First-principles data

According to r²SCAN+rVV10, triclinic Rb2SbBrCl4 [P1, triclinic] has a formation energy of -1.65 eV per atom. At the r²SCAN+rVV10 level, triclinic CoMoCl5 [P-1, triclinic] shows a formation energy of -1.15 eV per atom. According to r²SCAN+rVV10, orthorhombic CsSnAs [Pnma, orthorhombic] has a crystallographic density Dx of 5.05 g/cm^3, an energy above the lowest-energy combination of other phases of -5 meV/atom and a cohesive energy (E_coh) of 2.95 eV per atom. According to r2SCAN meta-GGA, monoclinic Na3Cu2OsO6 [C2/m, monoclinic] has a formation energy of -1.28 eV per atom.